crystal	symmetry	system	theory	remark	result
tetragonal HfSn3O8	P-42m, tetragonal	-	DFT (PBE)	-	density 7.819 g/cm³; mean distance to the nearest neighbour 2.044 Å; lattice constant a 5.090 Å; lattice constant c 5.431 Å; mean distance from Sn to its 4 nearest neighbours 2.047 Å
cubic KTaO3	Pm-3m, cubic	N_O, 16.7% N-doped	AM05	-	net spin moment of the cell 1 μB; largest spin moment on one atom 0.570 μB
orthorhombic CrCoCu	Imm2, orthorhombic	(100) slab, film 6.2 angstroms in thickness	DFT (PBEsol)	doubtful	surface energy 2.95 J/m2
wurtzite MgTe	-	Al_Mg, 1 out of 18	MACE-MPA-0 (machine-learned potential)	-	substitution energy 1.65 eV
ScInO3	R3c	-	DFT-LDA	-	shear modulus (Hill average) 73.51 GPa; Young's modulus (Hill average) 195.3 GPa; elastic constant C11 313.9 GPa; elastic constant C12 168.5 GPa; elastic constant C13 131.5 GPa
Al4C2Si	-	(11-20)-oriented film, with a thickness of about 7 Å, orientation given in the ordered crystal's own axes	PBE+D3(BJ)	-	electron affinity 3.85 eV
GeSiO4	I-4	Sb substituting for Si, 1 in 5	HSE06 hybrid DFT	-	calculated widest gap near the Fermi level 3.094 eV; calculated gap between filled and empty levels 1.325 eV; net spin moment of the cell 1 μB; largest spin moment on one atom 0.192 μB
cubic Ag	Fm-3m, cubic	Pd_Ag, 3.7% Pd-doped	r2SCAN meta-GGA	doubtful	density of states within about 0.4 eV of the Fermi level 0.322 states/eV per atom